When tetragonal (P42/nmc) Hf0.5Zr0.5O2:Bi with Bi at a cation-site fraction of 18.8% and compensating V_O at an O-site fraction of 4.69% (unstressed, disorder represented by a single Hf13Zr13Bi6O61 quasirandom cell) is calculated with r2SCAN+rVV10 (remark: this method missed its lab check; the tetragonal cell is distorted, and is tetragonal only on average), the mean strain-clamped static permittivity, electronic plus ionic is 37.5, the lowest principal static κ at fixed strain is 33.0, the intermediate principal static κ at fixed strain is 38.0 and the highest principal static k value at fixed strain is 41.6.
We ran HSE06 on r2SCAN+rVV10 geometries on the antipolar Pbca polymorph of ZrO2 co-substituted with aluminum (6.25% of metal sites) and gallium (6.25% of metal sites) and compensated by oxygen vacancies (3.12% of oxygen sites) (unstressed, disorder represented by a single Zr28Al2Ga2O62 quasirandom cell) (remark: not checked against measurements; the polar phase is strongly distorted) and found that its highest occupied level relative to that of the polar Pca2_1 phase, aligned at the anions is 0.02 eV and its lowest unoccupied level relative to that of the polar Pca21 phase, aligned at the anions is -0.10 eV.
We ran optB88-vdW//rev-vdW-DF2 on Rh(211) with adsorbed CHCH(C)O (remark: the same calculation in rev-vdW-DF2 missed its lab check) and found that its E_f [CH4(g)/H2O(g)/H2(g) reference] is 3.87 eV.
When the CH3C(C)CCH3_ads → CH3C(C)CCH2_ads + H_ads step on the Ru/Si-terminated surface of CsCl-type RuSi(110) is calculated with harmonic transition-state theory on optB88-vdW//rev-vdW-DF2 (remark: the same calculation in rev-vdW-DF2 missed its lab check on barriers), the lg(k_fwd/s⁻¹) at 200 °C is 4.6, the lg(k_fwd/s⁻¹) at 300 °C is 6.0, the lg(k_fwd/s⁻¹) at 400 °C is 7.0 and the log10 of the reverse rate coefficient in s⁻¹ per surface site at 300 °C, for unit coverages of the reacting species is 8.6.
We ran HSE06 on r2SCAN geometries on a Ga atom (bonded to 4 O; 3.50 Å from the defect) at an O vacancy holding one H (charge -1; as H on metal; the missing O was bonded to 2 In, 1 Ga and 1 Zn; nearest metals Zn at 1.9 Å, In at 2.0 Å, In at 2.5 Å, Ga at 2.6 Å and Zn at 3.2 Å) in amorphous 2:1:2 indium-gallium-zinc oxide (remark: such values missed their lab check; a learned potential made the glass; metals trap two of the electrons, and in HSE06 such forms are almost never as stable as charge +1) and found that its ⁷¹Ga quadrupolar coupling constant C_Q is 9.6 MHz.
We ran r2SCAN ΔSCF on r2SCAN+rVV10 geometries on a C atom (in C16H36MgN4; bonded to 3 H and C; C-C 1.50 Å; one of 2 alike) of reacted bis(N,N'-diisopropylacetamidinato)magnesium (turned into C16H36MgN4 (with H2 from the slab, on O)) on silanol-terminated SiO2 (α-cristobalite, (101) face) with 4.9 single ≡Si–OH sites per nm² (adsorbed at an areal density of 0.61/nm²) (remark: not checked against measurements; other products may be lower) and found that its core-level C 1s binding-energy shift (relative to C bonded to 3 H and C in gaseous Mg(iPr-amd)2, 1.51 Å from its heavy neighbour) is 1.11 eV, its initial-state part of the C 1s shift (relative to C bonded to 3 H and C in gaseous Mg(iPr-amd)2, 1.51 Å from its heavy neighbour) is 1.56 eV and its final-state (screening) part of the C 1s shift (relative to C bonded to 3 H and C in gaseous Mg(iPr-amd)2, 1.51 Å from its heavy neighbour) is -0.45 eV.
When the reaction CH3CH* → CH3* + CH* on Ni/Si-terminated NiSi(010) (axes b < a < c) is calculated with rev-vdW-DF2 (remark: this method missed its lab check; the surface itself rearranges), the E_a from the adsorbed reactant is 1.69 eV.
When the reaction CH3I* → CH3* + I* on W(110) is calculated with RPBE//rev-vdW-DF2 (remark: not checked against measurements), the reaction energy for separately adsorbed reactants and products is -1.90 eV.
We ran r2SCAN+rVV10//rev-vdW-DF2 on the reaction Al(CH3CH(CH2)CH3)3(g) + RhH(PF3)4(g) → RhAl(s) + 3 CH3C(CH2)CH3(g) + 4 PF3(g) + 2 H2(g) (remark: this method missed its lab check, putting depositions too far uphill) and found that its E_elec(products) − E_elec(reactants) is 2.81 eV, its Gibbs reaction energy at 200 °C, all gases at 1 bar each is -2.85 eV, its Gibbs reaction energy at 300 °C, all gases at 1 bar each is -3.88 eV and its Gibbs reaction energy at 400 °C, all gases at 1 bar each is -4.91 eV.
When the reaction [C2H3O2]* + Mo(NMe2)4 → NMe2* + [C2H3O2]Mo(NMe2)3* (Mo(NMe2)4 = tetrakis(dimethylamido)molybdenum) at a full inhibitor layer of acetic acid (bound by AcOH → C2H3O2* + ½ H2; 5.6 per nm²) on bare (100) face of TiN (surface cell area 1.78 nm², p = 10 Pa) is calculated with transition-state theory on optB88-vdW//r2SCAN+rVV10 (remark: not checked against measurements; from a constrained structure, not a true saddle; its electronic state is in doubt; with estimated vibrations), the log10 of the forward rate constant from the adsorbed state (s⁻¹) at 250 °C is -27.0.
When the reaction CH3I* → CH3* + I* on Si-terminated TaSi2(10-12) is calculated with harmonic transition-state theory on optB88-vdW//rev-vdW-DF2 (remark: the same calculation in rev-vdW-DF2 missed its lab check on barriers), the lg(k_fwd/s⁻¹) at 200 °C is 7.0, the lg(k_fwd/s⁻¹) at 300 °C is 8.0, the lg(k_fwd/s⁻¹) at 400 °C is 8.7 and the log10 of the reactive sticking coefficient at 300 °C is -2.4.
We ran r2SCAN meta-GGA on N_i in monoclinic ZrO2 (charge +1, atom: N with 2 O at 1.46 to 1.51 Å and 2 Zr at 2.16 to 2.47 Å, part of the defect) and found that its N Bader charge q (ground state) is -0.15 e.
We ran r2SCAN + a Boltzmann size-effect model on In (I4/mmm) ((100) single crystal, in-plane transport perpendicular to [010], fully diffuse surface scattering (p = 0)) and found that its thin-film resistivity at 295 K and 5 nm thickness is 15.8 uOhm cm, its thin-film resistivity at 295 K and 10 nm thickness is 13.1 uOhm cm and its thin-film resistivity at 295 K and 20 nm thickness is 11.6 uOhm cm.
We ran PBEsol (partly with r2SCAN force constants) + T-matrix and Boltzmann transport on Cd_Si in 4H-SiC (P63mc) (4H, hexagonal silicon site, -2 charge state, electron-phonon scattering neglected, isotropic average) (remark: the same calculation in r2SCAN missed its lab check on dopants that give free carriers; the defect's scattering is probably a little low; from a small supercell, whose images affect the defect strongly) and found that its defect concentration at which κ_latt(300 K) is 10% below its defect-free value is 9.6e+17 cm⁻³ and its defect concentration at which κ_latt(300 K) is 50% below its defect-free value is 3.9e+19 cm⁻³.
We ran DFT (PBEsol) on polar Pca2₁ Hf0.5Zr0.5O2 containing Sc on 6.25% of cation sites together with compensating O-site vacancies on 1.56% of O sites ((001)-oriented film at +3% biaxial strain, single Hf15Zr15Sc2O63 special quasirandom structure, lowest unconstrained polarization-switching path found for 32 formula units) (remark: not checked against measurements; the path passes a structure below both polar states; its saddle is one of uniform reversal) and found that its ferroelectric switching barrier is 4.6 meV per formula unit.
We ran r2SCAN-D4//ωB97X-D3(BJ) on the dissociative (e,2e) reaction of gas-phase CH2FI leading to neutral CH2F and the I⁺ ion and found that its minimum energy thermochemically required for the reaction at 0 K is 12.54 eV.